Calculated properties

bixbyite Y2O3, silicon–nitrogen defect pair (Si_Y–N_O), charge +4, C1 symmetry, local vibrational mode: the 6th highest of 6, shared by the defect's N and Si | r²SCAN | angle between ⟨111⟩ and the displacement of the defect N atom 14 degrees